First-principles data

At the PBEsol level, the band of the Si-O stretch of O bonded to Ru and Si (mixed with the motion of the slab's own bonds; one mode per cell) at the reacting site after the step O-H* + Ru(EtCp)(dmpd) → O-Ru(dmpd)* + EtCpH (dmpd = 2,4-dimethylpentadienyl) on SiO₂(101) (α-cristobalite, 4.9 single silanols/nm²) (1.6 nm² cell) (remark: not checked against measurements; the product may have lower forms) shows an infrared intensity per cell for polarization perpendicular to the surface of 320 km/mol.